Relaxed structures from a DFT study of the Se vacancy at the Zn core of the 30° Shockley partial in ZnSe (F-43m)

They can include metastable forms and reference structures, such as a clean host or a free molecule. Learned potentials proposed many of the starting structures, and made any amorphous part.

The defect in the dipole's cell (Se287Zn288, charge +1, net moment 1 μB), relaxed in r2SCAN:
575
Lattice="21.4935 -19.6491 0.9503 20.2659 19.6491 -1.1305 0 0 16.0278" pbc="T T T"
Se 11.004 9.373 -0.539
Zn 27.24 10.265 -0.519
Se 27.236 12.691 -0.48
Se 15.689 6.113 -0.379
Zn 24.955 6.979 -0.41
Se 17.99 9.382 -0.374
Se 24.938 9.416 -0.427
Zn 13.333 10.149 -0.43
Zn 20.307 10.206 -0.373
Se 13.358 12.67 -0.428
Zn 15.719 13.433 -0.378
Zn 22.64 13.501 -0.38
Zn 22.72 3.689 -0.267
Se 22.664 6.134 -0.348
Zn 18.002 6.919 -0.343
Se 20.318 12.662 -0.346
Se 22.667 15.948 -0.312
Zn 18.136 16.766 -0.235
Se 25.244 -0.423 -0.069
Zn 20.607 0.409 -0.084
Zn 27.483 0.468 -0.094
Zn 13.693 0.388 -0.031
Se 16.161 -3.689 0.148
Se 23.111 -3.682 0.096
Zn 18.446 -2.863 0.085
Zn 25.411 -2.879 0.126
Se 30.187 -3.645 0.198
Se 13.917 -6.964 0.332
Zn 11.544 -2.864 0.29
Zn 30.165 -6.148 0.353
Zn 9.291 -6.143 0.544
Zn 32.474 -2.856 0.533
Se 9.271 -3.73 0.617
Se 37.268 -3.74 0.72
Zn 4.731 -2.849 0.751
Se 39.701 -0.424 0.816
Se 4.806 -0.401 0.858
Se 32.768 -0.4 0.863
Zn 37.448 0.459 0.898
Zn 2.547 0.433 0.958
Zn 9.391 0.275 1.053
Se 37.589 2.891 1.071
Zn 5.125 3.674 1.196
Zn 33.083 3.807 1.208
Se 33.067 6.216 1.273
Zn 30.729 0.69 1.404
Se 9.817 2.76 1.369
Zn 7.516 6.886 1.402
Se 30.755 3.048 1.454
Se 12.164 6.043 1.536
Zn 28.41 7.036 1.46
Se 28.408 9.456 1.471
Zn 26.089 13.514 1.538
Zn 12.171 3.527 1.592
Se 26.132 6.161 1.589
Zn 14.476 6.873 1.612
Se 14.492 9.362 1.577
Se 21.466 9.396 1.629
Zn 16.816 10.175 1.626
Zn 23.775 10.231 1.584
Se 16.834 12.648 1.644
Se 23.774 12.672 1.614
Se 16.954 2.852 1.725
Se 23.899 2.86 1.744
Zn 19.249 3.668 1.746
Zn 26.158 3.729 1.662
Se 19.186 6.123 1.666
Zn 21.489 6.947 1.654
Zn 19.168 13.469 1.661
Zn 21.56 16.781 1.712
Se 19.228 15.927 1.753
Se 21.786 -0.417 1.935
Se 28.711 -0.411 1.932
Zn 17.145 0.4 1.916
Zn 24.06 0.418 1.917
Se 14.88 -0.424 1.974
Se 24.252 -16.764 2.11
Zn 19.656 -15.928 2.141
Se 19.627 -3.68 2.099
Se 26.642 -3.676 2.141
Zn 14.971 -2.867 2.14
Zn 21.922 -2.868 2.087
Se 19.704 -13.483 2.212
Se 26.658 -13.504 2.227
Zn 22.03 -12.666 2.193
Se 22.04 -10.21 2.213
Zn 24.36 -9.408 2.23
Se 17.382 -6.943 2.231
Se 24.351 -6.943 2.192
Zn 26.665 -6.152 2.239
Zn 19.685 -6.128 2.181
Zn 28.96 -2.895 2.188
Zn 15.123 -12.631 2.297
Se 29.014 -10.266 2.317
Se 15.103 -10.204 2.331
Zn 17.413 -9.382 2.252
Zn 12.748 -6.131 2.337
Se 12.702 -3.714 2.287
Zn 31.33 -9.465 2.405
Se 31.344 -6.964 2.353
Zn 10.459 -9.382 2.484
Se 10.445 -6.963 2.531
Zn 33.656 -6.168 2.523
Se 33.724 -3.685 2.501
Zn 8.135 -2.823 2.63
Se 5.827 -3.708 2.739
Zn 36.069 -2.868 2.693
Zn 40.872 0.427 2.834
Se 36.233 -0.417 2.852
Zn 6.016 0.368 2.869
Zn 33.992 0.486 2.907
Se 8.224 -0.464 2.982
Se 1.383 -0.412 2.953
Zn 36.478 3.736 3.089
Se 6.263 2.841 3.2
Se 34.151 2.903 3.192
Zn 31.909 7.033 3.296
Zn 8.664 3.496 3.386
Se 8.67 6.03 3.408
Zn 29.55 3.837 3.477
Se 29.59 6.24 3.451
Zn 10.984 6.864 3.518
Se 11 9.364 3.467
Zn 27.24 10.264 3.488
Se 27.237 12.689 3.526
Se 13.432 2.8 3.634
Se 15.686 6.108 3.625
Zn 24.956 6.978 3.597
Se 17.985 9.385 3.632
Se 24.938 9.415 3.58
Zn 13.316 10.177 3.565
Zn 20.303 10.206 3.635
Se 13.343 12.665 3.56
Zn 15.676 13.464 3.646
Zn 22.634 13.499 3.627
Se 27.336 2.889 3.67
Zn 15.724 3.637 3.702
Zn 22.721 3.689 3.74
Se 22.665 6.134 3.659
Zn 17.997 6.921 3.66
Se 20.311 12.661 3.661
Se 22.669 15.946 3.704
Zn 18.071 16.767 3.748
Se 20.439 2.856 3.763
Se 11.441 -0.508 3.858
Se 18.325 -0.415 3.938
Se 25.249 -0.425 3.936
Zn 20.603 0.409 3.923
Zn 27.488 0.467 3.913
Zn 13.65 0.323 3.98
Se 20.772 -16.772 4.135
Zn 23.113 -15.944 4.118
Se 23.122 -3.681 4.1
Zn 18.44 -2.862 4.091
Zn 25.427 -2.882 4.127
Se 23.172 -13.486 4.193
Zn 18.568 -12.655 4.225
Zn 25.506 -12.685 4.224
Se 18.566 -10.211 4.25
Se 25.525 -10.216 4.237
Zn 20.881 -9.396 4.218
Se 20.86 -6.944 4.187
Zn 16.209 -6.121 4.235
Zn 23.169 -6.139 4.188
Se 16.153 -3.683 4.152
Se 30.209 -3.629 4.229
Se 16.246 -13.479 4.289
Zn 13.94 -9.383 4.343
Zn 27.853 -9.429 4.304
Se 13.913 -6.957 4.335
Se 27.858 -6.944 4.254
Zn 30.173 -6.134 4.338
Zn 11.562 -2.841 4.328
Se 11.626 -10.197 4.47
Zn 9.288 -6.129 4.555
Se 9.271 -3.722 4.614
Zn 32.557 -2.914 4.558
Se 37.218 -3.716 4.671
Zn 4.731 -2.851 4.765
Se 39.686 -0.424 4.816
Se 4.806 -0.403 4.881
Se 32.768 -0.421 4.867
Zn 37.417 0.427 4.879
Zn 2.546 0.43 4.971
Se 37.582 2.87 5.074
Zn 5.113 3.679 5.189
Zn 33.078 3.806 5.22
Se 33.064 6.216 5.283
Zn 30.739 0.674 5.408
Se 9.898 2.766 5.441
Zn 7.51 6.903 5.376
Se 30.753 3.036 5.46
Se 12.183 6.087 5.54
Zn 28.41 7.037 5.469
Se 28.407 9.456 5.479
Zn 26.095 13.518 5.542
Zn 12.204 3.6 5.589
Se 26.132 6.16 5.596
Zn 14.496 6.901 5.614
Se 14.493 9.382 5.574
Se 21.468 9.397 5.635
Zn 16.814 10.19 5.629
Zn 23.777 10.234 5.591
Se 16.83 12.659 5.648
Se 23.778 12.676 5.619
Se 16.95 2.852 5.727
Zn 26.158 3.728 5.668
Se 19.184 6.125 5.671
Zn 21.488 6.947 5.66
Zn 19.16 13.479 5.665
Se 19.199 15.936 5.741
Zn 21.534 16.781 5.713
Zn 10.276 0.276 5.771
Se 23.899 2.858 5.751
Zn 19.245 3.669 5.751
Se 21.786 -0.418 5.939
Se 28.71 -0.409 5.942
Zn 17.145 0.402 5.928
Zn 24.061 0.416 5.92
Se 14.881 -0.428 5.99
Se 24.246 -16.765 6.119
Zn 19.645 -15.937 6.147
Se 19.627 -3.68 6.101
Zn 21.922 -2.869 6.088
Se 19.702 -13.489 6.219
Se 26.655 -13.501 6.228
Zn 22.028 -12.669 6.2
Se 22.04 -10.213 6.221
Zn 24.361 -9.41 6.237
Se 17.381 -6.944 6.235
Se 24.351 -6.944 6.2
Zn 26.667 -6.153 6.245
Zn 19.684 -6.128 6.186
Se 26.644 -3.676 6.152
Zn 14.98 -2.867 6.158
Zn 28.962 -2.893 6.192
Zn 15.12 -12.63 6.304
Se 29.013 -10.257 6.315
Se 15.101 -10.203 6.336
Zn 17.412 -9.383 6.257
Se 12.714 -3.728 6.304
Zn 31.331 -9.456 6.405
Se 31.349 -6.959 6.352
Zn 12.751 -6.145 6.351
Zn 10.459 -9.386 6.491
Se 10.445 -6.967 6.535
Zn 33.679 -6.178 6.515
Se 33.723 -3.695 6.591
Zn 8.168 -2.856 6.649
Se 5.845 -3.699 6.747
Zn 36.079 -2.902 6.685
Zn 40.856 0.425 6.832
Se 8.214 -0.437 6.908
Se 36.231 -0.436 6.859
Zn 5.984 0.442 6.876
Zn 33.989 0.464 6.9
Se 1.368 -0.412 6.958
Zn 36.473 3.725 7.087
Se 6.275 2.884 7.196
Se 34.147 2.887 7.198
Zn 31.908 7.032 7.305
Zn 8.673 3.616 7.372
Se 8.664 6.101 7.401
Zn 29.551 3.832 7.48
Se 29.589 6.236 7.459
Zn 10.997 6.875 7.529
Se 11.003 9.372 7.474
Zn 27.24 10.264 7.496
Se 27.237 12.69 7.533
Se 13.444 2.83 7.639
Se 15.69 6.112 7.629
Zn 24.956 6.978 7.604
Se 17.986 9.388 7.633
Se 24.939 9.415 7.587
Zn 13.32 10.177 7.569
Zn 20.304 10.208 7.638
Se 13.346 12.663 7.578
Zn 22.634 13.5 7.63
Se 27.334 2.891 7.678
Zn 15.746 3.646 7.713
Zn 22.721 3.688 7.746
Se 22.665 6.134 7.665
Zn 18 6.925 7.667
Se 20.311 12.663 7.66
Zn 15.677 13.465 7.652
Se 22.665 15.947 7.698
Zn 18.067 16.767 7.749
Se 20.438 2.856 7.767
Se 11.451 -0.463 7.94
Se 18.331 -0.416 7.944
Se 25.245 -0.424 7.942
Zn 20.607 0.409 7.928
Zn 27.484 0.469 7.917
Zn 13.693 0.389 7.983
Se 20.768 -16.774 8.142
Zn 23.109 -15.945 8.127
Se 23.114 -3.682 8.105
Zn 18.446 -2.863 8.098
Zn 25.416 -2.881 8.127
Se 23.172 -13.488 8.2
Zn 18.563 -12.659 8.229
Zn 25.509 -12.691 8.232
Se 25.526 -10.221 8.245
Zn 20.878 -9.398 8.223
Se 20.856 -6.945 8.193
Zn 16.212 -6.127 8.242
Zn 23.165 -6.14 8.192
Se 16.161 -3.689 8.161
Se 30.205 -3.631 8.246
Se 16.243 -13.487 8.294
Se 18.563 -10.214 8.255
Zn 27.856 -9.441 8.311
Se 13.916 -6.964 8.346
Se 27.857 -6.953 8.261
Zn 30.17 -6.135 8.327
Zn 11.545 -2.864 8.304
Zn 13.94 -9.388 8.351
Se 11.625 -10.198 8.479
Zn 9.292 -6.144 8.558
Se 9.272 -3.73 8.631
Zn 32.551 -2.921 8.623
Se 37.214 -3.717 8.693
Zn 4.729 -2.85 8.764
Se 39.685 -0.425 8.826
Se 4.805 -0.402 8.871
Se 32.769 -0.426 8.886
Zn 37.414 0.425 8.869
Zn 2.544 0.43 8.968
Zn 9.39 0.274 9.066
Se 37.578 2.867 9.077
Zn 5.124 3.673 9.209
Zn 33.078 3.797 9.223
Se 33.065 6.209 9.289
Zn 30.737 0.67 9.417
Se 9.816 2.759 9.382
Zn 7.515 6.885 9.413
Se 30.752 3.032 9.467
Se 12.164 6.041 9.548
Zn 28.411 7.034 9.477
Se 28.408 9.454 9.487
Zn 26.088 13.514 9.55
Zn 12.171 3.526 9.605
Se 26.131 6.161 9.604
Zn 14.478 6.865 9.621
Se 14.498 9.352 9.569
Se 21.466 9.396 9.64
Zn 16.817 10.176 9.635
Zn 23.775 10.23 9.597
Se 23.774 12.671 9.624
Se 16.954 2.852 9.737
Zn 26.157 3.729 9.676
Se 19.186 6.123 9.676
Zn 21.488 6.946 9.667
Se 16.835 12.65 9.654
Zn 19.168 13.47 9.67
Se 19.215 15.93 9.733
Zn 21.551 16.78 9.715
Se 23.899 2.859 9.758
Zn 19.249 3.667 9.758
Se 21.785 -0.418 9.948
Se 28.704 -0.408 9.947
Zn 17.145 0.4 9.93
Zn 24.059 0.416 9.928
Se 14.88 -0.425 9.987
Se 24.251 -16.766 10.123
Se 19.625 -3.681 10.111
Zn 21.92 -2.869 10.095
Zn 19.641 -15.939 10.151
Se 19.698 -13.491 10.225
Se 26.657 -13.506 10.24
Zn 22.025 -12.671 10.205
Se 22.036 -10.215 10.226
Zn 24.356 -9.412 10.24
Se 17.381 -6.945 10.244
Se 24.345 -6.947 10.205
Zn 26.659 -6.155 10.244
Zn 19.684 -6.129 10.194
Se 26.623 -3.68 10.155
Zn 14.971 -2.868 10.154
Zn 28.932 -2.892 10.182
Zn 15.119 -12.633 10.308
Se 29.013 -10.268 10.329
Se 15.101 -10.207 10.344
Zn 17.411 -9.385 10.264
Se 12.703 -3.715 10.302
Zn 31.329 -9.466 10.409
Se 31.341 -6.966 10.351
Zn 12.748 -6.132 10.351
Zn 10.458 -9.382 10.498
Se 10.445 -6.963 10.546
Zn 33.656 -6.173 10.504
Zn 8.135 -2.823 10.644
Se 33.71 -3.697 10.684
Zn 36.056 -2.877 10.68
Se 5.827 -3.708 10.751
Zn 40.867 0.425 10.831
Se 36.235 -0.425 10.869
Zn 6.016 0.367 10.88
Zn 33.988 0.461 10.905
Se 8.224 -0.464 10.996
Se 1.379 -0.413 10.964
Zn 36.47 3.729 11.086
Se 6.262 2.84 11.213
Se 34.145 2.883 11.208
Zn 31.909 7.03 11.309
Zn 8.664 3.493 11.399
Se 8.669 6.027 11.42
Zn 29.554 3.827 11.488
Se 29.591 6.232 11.466
Zn 10.984 6.855 11.529
Se 11 9.359 11.478
Zn 27.239 10.264 11.502
Se 13.373 12.637 11.543
Se 27.236 12.689 11.539
Se 13.432 2.799 11.647
Se 15.686 6.105 11.638
Zn 24.955 6.979 11.611
Se 17.989 9.379 11.639
Se 24.937 9.415 11.594
Zn 13.334 10.126 11.558
Zn 20.306 10.205 11.646
Zn 22.64 13.5 11.637
Se 27.334 2.891 11.686
Zn 15.725 3.634 11.715
Se 22.664 6.134 11.672
Zn 17.999 6.914 11.671
Se 20.317 12.661 11.667
Zn 15.717 13.429 11.677
Se 22.666 15.947 11.709
Zn 18.114 16.764 11.737
Se 20.438 2.856 11.776
Zn 22.721 3.688 11.753
Se 11.44 -0.509 11.872
Zn 20.603 0.408 11.936
Zn 27.483 0.469 11.924
Se 18.324 -0.415 11.952
Se 25.245 -0.424 11.951
Zn 13.65 0.322 11.994
Se 20.769 -16.774 12.144
Zn 23.11 -15.947 12.128
Se 23.109 -3.684 12.114
Zn 18.44 -2.863 12.105
Zn 25.409 -2.881 12.136
Se 23.168 -13.489 12.205
Zn 18.564 -12.659 12.235
Zn 25.503 -12.69 12.236
Zn 20.878 -9.398 12.23
Se 20.856 -6.946 12.201
Zn 16.208 -6.122 12.248
Zn 23.165 -6.142 12.201
Se 16.153 -3.684 12.166
Se 30.16 -3.642 12.249
Se 16.242 -13.485 12.299
Se 18.563 -10.214 12.263
Se 25.519 -10.22 12.25
Zn 27.845 -9.438 12.31
Se 13.912 -6.958 12.349
Se 27.845 -6.953 12.266
Zn 30.151 -6.137 12.304
Zn 11.562 -2.842 12.342
Zn 13.939 -9.385 12.356
Se 11.625 -10.2 12.484
Zn 9.287 -6.129 12.569
Se 9.27 -3.722 12.628
Se 37.232 -3.734 12.668
Zn 32.472 -2.909 12.687
Zn 4.73 -2.851 12.775
Se 39.694 -0.426 12.83
Se 4.805 -0.403 12.894
Se 32.788 -0.444 12.918
Zn 37.441 0.461 12.852
Zn 2.545 0.429 12.98
Se 37.588 2.889 13.078
Zn 5.111 3.674 13.201
Zn 33.079 3.802 13.229
Se 33.065 6.211 13.296
Zn 30.748 0.659 13.446
Zn 7.505 6.888 13.39
Se 9.897 2.765 13.455
Se 30.757 3.023 13.476
Zn 28.41 7.035 13.481
Se 28.407 9.455 13.492
Zn 12.204 3.597 13.603
Se 12.182 6.085 13.555
Se 26.131 6.161 13.61
Zn 14.498 6.888 13.63
Se 14.497 9.373 13.591
Se 21.468 9.397 13.648
Zn 16.827 10.16 13.643
Zn 23.777 10.235 13.604
Se 23.779 12.677 13.633
Zn 26.095 13.519 13.556
Se 16.949 2.852 13.742
Zn 26.157 3.729 13.684
Se 19.184 6.123 13.685
Zn 21.487 6.946 13.674
Se 16.863 12.636 13.663
Zn 19.192 13.479 13.679
Zn 21.55 16.783 13.725
Zn 10.276 0.275 13.785
Se 23.898 2.859 13.766
Zn 19.245 3.667 13.765
Se 19.21 15.937 13.752
Zn 17.145 0.402 13.943
Zn 24.058 0.417 13.936
Se 14.881 -0.428 14.004
Se 21.784 -0.418 13.954
Se 28.705 -0.409 13.955
Se 24.243 -16.766 14.13
Se 19.624 -3.681 14.116
Zn 21.919 -2.869 14.105
Zn 19.656 -15.93 14.156
Se 19.702 -13.485 14.232
Se 26.65 -13.505 14.241
Zn 22.03 -12.668 14.213
Se 22.038 -10.213 14.234
Se 17.38 -6.945 14.249
Se 24.346 -6.948 14.214
Zn 19.683 -6.129 14.201
Se 26.612 -3.682 14.167
Zn 14.98 -2.867 14.172
Zn 28.913 -2.891 14.194
Zn 15.12 -12.633 14.315
Se 28.995 -10.27 14.328
Se 15.1 -10.206 14.35
Zn 17.411 -9.384 14.271
Zn 24.358 -9.412 14.251
Zn 26.659 -6.156 14.259
Se 12.714 -3.728 14.318
Zn 31.311 -9.504 14.417
Se 31.295 -6.979 14.361
Zn 12.75 -6.146 14.365
Zn 10.458 -9.386 14.503
Se 10.445 -6.968 14.548
Zn 33.653 -6.661 14.509
Zn 8.166 -2.856 14.663
Zn 36.609 -2.713 14.72
Se 5.843 -3.698 14.759
Zn 40.866 0.431 14.846
Se 8.214 -0.437 14.922
Se 36.262 -0.356 14.88
Zn 5.984 0.442 14.89
Zn 33.974 0.48 14.923
Se 1.374 -0.411 14.973
Zn 36.486 3.733 15.1
Se 6.274 2.884 15.21
Se 34.16 2.893 15.211
Zn 31.908 7.033 15.316
Zn 8.673 3.615 15.387
Se 8.664 6.1 15.416
Zn 29.551 3.833 15.491
Se 29.59 6.236 15.47
Zn 10.998 6.869 15.546
Se 13.443 2.83 15.653
Se 27.335 2.89 15.692
Zn 15.745 3.646 15.729
Se 20.437 2.857 15.782
Se 11.451 -0.463 15.954
Se 18.331 -0.416 15.959
Zn 23.112 -15.944 16.14
Se 20.769 -16.77 16.154
Se 23.172 -13.487 16.214
Zn 18.567 -12.655 16.244
Zn 25.51 -12.692 16.248
Zn 20.879 -9.396 16.238
Se 20.856 -6.944 16.208
Zn 23.165 -6.14 16.209
Se 16.245 -13.482 16.307
Se 18.564 -10.211 16.27
Se 25.523 -10.221 16.26
Zn 27.852 -9.444 16.332
Se 27.855 -6.954 16.275
Zn 16.212 -6.127 16.256
Zn 13.941 -9.389 16.365
Se 11.625 -10.197 16.492
